First-principles data

r2SCAN gives LaBS3O12 in C2/c an electrons per atom (filled shells, S 3p) of 1.3, a band centre from the valence band top (filled shells, S 3p) of -6.40 eV, an electrons per atom (filled shells, O 2p) of 4.8 and a band centre from the valence band top (filled shells, O 2p) of -3.03 eV. r2SCAN+rVV10 predicts that Ca1 Cl6 Pu1 Rb1 in P-31c has an electron density of states mass of 15 m_e, an effective density of conduction states at 300 K of 1.5e+21 per cm³, a distance to the next conduction band of its spin of 0.00 eV, a distance to the conduction bottom of the other spin of 1.65 eV, a hole density of states mass of 24 m_e and an effective density of valence states at 300 K of 2.9e+21 per cm³. r2SCAN gives Ba2 Ca1 Pd1 in Pnna a mean Bader basin volume (Ba) of 43.9 Å³, a mean Bader basin volume (Ca) of 42.1 Å³ and a mean Bader basin volume (Pd) of 53.0 Å³. r2SCAN gives Al1 Bi1 C2 Sc4 in P-6m2 a reflectance (450 nm) of 40 %, a reflectance (550 nm) of 48 %, a reflectance (633 nm) of 49 % and a reflectance (650 nm) of 50 %.